Computed values

Formula, Symmetry, Theory, Mean electron mass [m_e]
lithium phosphide (LiP7), I41/acd, r²SCAN, 1.70
C10H10N12O2Zn, P21/c, r2SCAN+rVV10, 4.30
WF5, C2/c, r2SCAN+U+rVV10, 5.10
barium zinc sulfide (BaZnS2), Pnma, r2SCAN+rVV10, 0.46